DFT results

With TASK, we obtain for Cu on Ga's site near the interface of amorphous Al2O3 on amorphous InGa3Zn2O8 (0.4 Å into the amorphous InGa3Zn2O8 from interface 1, at a site bonded to 4 O) (remark: one site in one model; shallow levels aren't counted; includes a wider rearrangement of the stack; a broken-symmetry spin state; its depth differs with its charge) a stable defect charge at EF − EV = 0, with EV that of a-InGa3Zn2O8 of 4 e and an equilibrium charge state at EF = EC in a-InGa3Zn2O8 of -2 e.
Calculations on Zn_Hf near the a-HfO2/a-InGa3Zn2O8 interface (distance to interface 1 = 0.1 Å, in a-InGa3Zn2O8, O coordination number 6) with DFT-r2SCAN (remark: one site in one model; shallow levels aren't counted; includes a wider rearrangement of the stack; its depth differs with its charge) yield a stable defect charge at EF − EV = 0, with EV that of a-InGa3Zn2O8 of 0.00 e and an equilibrium charge state at EF = EC in a-InGa3Zn2O8 of -2 e.